The (110) surface of tau-MnAl (P4/mmm) was studied in r2SCAN, where its surface energy γ equals 1.8 J m⁻².

Within r2SCAN, the (121) facet of Gd2NF3 (Ibam) is found to have a surface energy γ of 0.7 J m⁻².

Within r2SCAN, the (103) facet of MgGa2S4 (I-4) is found to have a surface energy γ of 0.7 J m⁻².

Within r2SCAN, the (110) facet of Cd3Cr9AsS15 (Pm) is found to have a surface energy γ of 0.7 J m⁻².

The (001) facet of Sc2Te3 (Fddd) was studied in r2SCAN, where its surface energy γ equals 0.4 J m⁻².

The (02-21) facet of Ac3BiS3 (R3c) was studied in r2SCAN+rVV10, where its surface energy γ equals 0.8 J m⁻².

The (100) surface of Ca2MgMn2O2N2 (I4/mmm) was studied in r2SCAN, where its surface energy γ equals 0.9 J m⁻².

Within r2SCAN+U, the (001) surface of ZnMo2O4 (Fd-3m) is found to have a surface energy γ of 1.6 J m⁻².

Within PBEsol, the (11-20) facet of Bi3RhZrIr3O14 (R-3m) is found to have a surface energy γ of 1.1 J m⁻².

Within r2SCAN, the (001) facet of FeF3 (Pmma) (remark: may be polar) is found to have a surface energy γ of 0.9 J m⁻².

The (001) facet of MgCrAs (P4/nmm) was studied in r2SCAN, where its surface energy γ equals 0.8 J m⁻².

Within r2SCAN, the (110) facet of (H3O)LiSO4 (Pna21) is found to have a surface energy γ of 0.2 J m⁻².

Within r2SCAN, the (11-26) facet of AgInS2 (R-3m) is found to have a surface energy γ of 0.4 J m⁻².

Within r2SCAN, the (101) facet of NbSi (Cmcm) is found to have a surface energy γ of 1.4 J m⁻².

The (10-10) facet of Hf2TaC2N (P63/mmc) was studied in r2SCAN, where its surface energy γ equals 2.6 J m⁻².

Within r2SCAN+rVV10, the (22-1) surface of KSbTe2 (C2/c) (remark: perhaps lowered by a distortion) is found to have a surface energy γ of 0.2 J m⁻².